Computed values

crystal	space group	theory	net moment [μB/atom]
As1 Br3 Cd3	P-4m2	DFT-r2SCAN	0.00
Ge1 I3 In1	Pnma	r2SCAN+rVV10	0.00